With DFT (r2SCAN), we obtain for CaPt2Ge2 (P4/nmm, No. 129) a closest Pt–Ge contact distance of 2.46 angstrom and a closest Ca–Pt contact distance of 3.28 angstrom. Calculations on Zr2PtN (Cmcm, No. 63) with DFT (r2SCAN) yield a closest Zr–N contact distance of 2.24 angstrom and a closest Zr–Pt contact distance of 2.76 angstrom. Calculations on BaCuIn4 (Pmma) with DFT (r2SCAN) yield a closest Cu–In contact distance of 2.60 angstrom and a closest Ba–Cu contact distance of 3.57 angstrom. Calculations on LaAuAl4 (Cmcm, No. 63) with DFT (r2SCAN) yield a closest Au–Al contact distance of 2.50 angstrom, a shortest Al–Al distance of 2.69 angstrom and a closest La–Al contact distance of 2.97 angstrom.